DFT results

tetragonal Sc₄AgGa₃ (space group P4/mmm, no. 123) by DFT (r2SCAN) -> interband ε_2 at 0.5 eV 30, interband ε_2 at 0.75 eV 16, interband ε_2 at 1 eV 23, interband ε_2 at 1.25 eV 37, interband ε_2 at 1.5 eV 30, interband ε_2 at 2 eV 21
Y6SnAs2Te3 (space group C2/m) by r²SCAN+rVV10 -> interband ε_2 at 0.5 eV 8.0, interband ε_2 at 0.75 eV 4.0, interband ε_2 at 1 eV 3.5, interband ε_2 at 1.25 eV 5.7, interband ε_2 at 1.5 eV 6.9, interband ε_2 at 2 eV 7.5
Ruddlesden-Popper Sr₃Co₂O₇ by r²SCAN+U -> interband ε_2 at 3 eV 3.1, interband ε_2 at 5 eV 1.2
cubic Sc₆Cu₇Zn₁₆ (space group Fm3̄m, no. 225) by DFT (r2SCAN) -> interband ε_2 at 0.5 eV 116, interband ε_2 at 0.75 eV 87, interband ε_2 at 1 eV 73, interband ε_2 at 1.25 eV 37, interband ε_2 at 1.5 eV 21, interband ε_2 at 2 eV 16
tetragonal Ca₂MgPt₄Sb₃ (space group P4̄m2, no. 115) by DFT (r2SCAN) -> interband ε_2 at 0.5 eV 52, interband ε_2 at 0.75 eV 34, interband ε_2 at 1 eV 16, interband ε_2 at 1.25 eV 15, interband ε_2 at 1.5 eV 16, interband ε_2 at 2 eV 9.3
monoclinic Sc₅Ir₂ (space group C2/c, no. 15) by DFT (r2SCAN) -> interband ε_2 at 0.5 eV 85, interband ε_2 at 0.75 eV 45, interband ε_2 at 1 eV 26, interband ε_2 at 1.25 eV 20, interband ε_2 at 1.5 eV 21, interband ε_2 at 2 eV 18
rhombohedral ordered Sr₀.₂₅Ca₀.₇₅Mg₂ (space group R3m, no. 160) by DFT (r2SCAN) -> interband ε_2 at 0.5 eV 60, interband ε_2 at 0.75 eV 51, interband ε_2 at 1 eV 43, interband ε_2 at 1.25 eV 23, interband ε_2 at 1.5 eV 12, interband ε_2 at 2 eV 4.4
ThCr2Si2-type BaRh₂As₂ by DFT (r2SCAN) -> interband ε_2 at 3 eV 11, interband ε_2 at 5 eV 7.1
orthorhombic YPdGe₂ (space group Immm, no. 71) by DFT (r2SCAN) -> interband ε_2 at 0.5 eV 47, interband ε_2 at 0.75 eV 31, interband ε_2 at 1 eV 21, interband ε_2 at 1.25 eV 24, interband ε_2 at 1.5 eV 24, interband ε_2 at 2 eV 20
orthorhombic TiVMn (space group Imma, no. 74) by DFT (r2SCAN) -> interband ε_2 at 0.5 eV 47, interband ε_2 at 0.75 eV 50, interband ε_2 at 1 eV 45, interband ε_2 at 1.25 eV 36, interband ε_2 at 1.5 eV 38, interband ε_2 at 2 eV 31
monoclinic Ba₃Pt₂Sn₄ (space group C2/m, no. 12) by DFT (r2SCAN) -> interband ε_2 at 3 eV 9.9, interband ε_2 at 5 eV 5.8
cubic Ta₆Cu₈Be₁₅ (space group Fm3̄m, no. 225) by DFT (r2SCAN) -> interband ε_2 at 0.5 eV 91, interband ε_2 at 0.75 eV 42, interband ε_2 at 1 eV 62, interband ε_2 at 1.25 eV 42, interband ε_2 at 1.5 eV 38, interband ε_2 at 2 eV 22
MgNi2RhN (space group P4/mmm) by DFT (r2SCAN) -> interband ε_2 at 0.5 eV 29, interband ε_2 at 0.75 eV 40, interband ε_2 at 1 eV 23, interband ε_2 at 1.25 eV 20, interband ε_2 at 1.5 eV 15, interband ε_2 at 2 eV 12
monoclinic MoAs₄ (space group C2/c, no. 15) by DFT (r2SCAN) -> interband ε_2 at 3 eV 21, interband ε_2 at 5 eV 14
monoclinic La₃Au₂Sn₂ (space group C2/m, no. 12) by DFT (r2SCAN) -> interband ε_2 at 0.5 eV 48, interband ε_2 at 0.75 eV 38, interband ε_2 at 1 eV 26, interband ε_2 at 1.25 eV 19, interband ε_2 at 1.5 eV 19, interband ε_2 at 2 eV 14
tetragonal Ir₂InSi₂ (space group I4/mmm, no. 139) by DFT (r2SCAN) -> interband ε_2 at 0.5 eV 50, interband ε_2 at 0.75 eV 39, interband ε_2 at 1 eV 32, interband ε_2 at 1.25 eV 23, interband ε_2 at 1.5 eV 13, interband ε_2 at 2 eV 10
monoclinic ScZnSb₂ (space group Cm, no. 8) by DFT (r2SCAN) -> interband ε_2 at 0.5 eV 47, interband ε_2 at 0.75 eV 37, interband ε_2 at 1 eV 31, interband ε_2 at 1.25 eV 26, interband ε_2 at 1.5 eV 22, interband ε_2 at 2 eV 22
monoclinic In₄GaSn (space group C2/m, no. 12) by DFT (r2SCAN) -> interband ε_2 at 3 eV 8.8, interband ε_2 at 5 eV 1.9
La2Rh4Ge3 (space group Cmce) by DFT (r2SCAN) -> interband ε_2 at 3 eV 14, interband ε_2 at 5 eV 10
tetragonal SrY₂InO (space group P4/mmm, no. 123) by DFT (r2SCAN) -> interband ε_2 at 0.5 eV 1.4, interband ε_2 at 0.75 eV 1.9, interband ε_2 at 1 eV 13, interband ε_2 at 1.25 eV 21, interband ε_2 at 1.5 eV 30, interband ε_2 at 2 eV 20
tetragonal SrMo₂Ge₂C (space group P4/mmm, no. 123) by DFT (r2SCAN) -> interband ε_2 at 0.5 eV 11, interband ε_2 at 0.75 eV 16, interband ε_2 at 1 eV 24, interband ε_2 at 1.25 eV 26, interband ε_2 at 1.5 eV 26, interband ε_2 at 2 eV 21
tetragonal La₂Pt₄AgGe₃ (space group P4̄m2, no. 115) by DFT (r2SCAN) -> interband ε_2 at 3 eV 10, interband ε_2 at 5 eV 8.0
monoclinic Ca₃Rh₂H (space group C2/c, no. 15) by DFT (r2SCAN) -> interband ε_2 at 0.5 eV 19, interband ε_2 at 0.75 eV 17, interband ε_2 at 1 eV 17, interband ε_2 at 1.25 eV 14, interband ε_2 at 1.5 eV 17, interband ε_2 at 2 eV 16
La4Ni2Zn3 (space group P2/m) by DFT (r2SCAN) -> interband ε_2 at 3 eV 9.8, interband ε_2 at 5 eV 6.5
SrMnAgP (space group P4/nmm) by DFT (r2SCAN) -> interband ε_2 at 0.5 eV 78, interband ε_2 at 0.75 eV 23, interband ε_2 at 1 eV 19, interband ε_2 at 1.25 eV 12, interband ε_2 at 1.5 eV 8.6, interband ε_2 at 2 eV 7.6
monoclinic Pd₂PtTe₆ (space group C2/m, no. 12) by r²SCAN+rVV10 -> interband ε_2 at 0.5 eV 19, interband ε_2 at 0.75 eV 26, interband ε_2 at 1 eV 23, interband ε_2 at 1.25 eV 24, interband ε_2 at 1.5 eV 25, interband ε_2 at 2 eV 23
GaSbS (space group Cmc21) by r²SCAN+rVV10 -> interband ε_2 at 3 eV 4.5, interband ε_2 at 5 eV 7.9
rhombohedral BaCa₂Ga₂Al₂ (space group R3̄m, no. 166) by DFT (r2SCAN) -> interband ε_2 at 0.5 eV 11, interband ε_2 at 0.75 eV 6.8, interband ε_2 at 1 eV 6.3, interband ε_2 at 1.25 eV 7.3, interband ε_2 at 1.5 eV 13, interband ε_2 at 2 eV 30
tetragonal VFe₅Al₂ (space group I4/mmm, no. 139) by DFT (r2SCAN) -> interband ε_2 at 3 eV 19, interband ε_2 at 5 eV 6.7
tetragonal ordered NbCuGe₀.₅Si₀.₅ (space group P4mm, no. 99) by DFT (r2SCAN) -> interband ε_2 at 3 eV 18, interband ε_2 at 5 eV 9.3
orthorhombic Au₃Ga₂Sn (space group Pmma, no. 51) by DFT (r2SCAN) -> interband ε_2 at 0.5 eV 105, interband ε_2 at 0.75 eV 74, interband ε_2 at 1 eV 46, interband ε_2 at 1.25 eV 37, interband ε_2 at 1.5 eV 27, interband ε_2 at 2 eV 22
rhombohedral Sc₂MgPd₄Sn (space group R3̄m, no. 166) by DFT (r2SCAN) -> interband ε_2 at 0.5 eV 87, interband ε_2 at 0.75 eV 53, interband ε_2 at 1 eV 39, interband ε_2 at 1.25 eV 25, interband ε_2 at 1.5 eV 12, interband ε_2 at 2 eV 6.3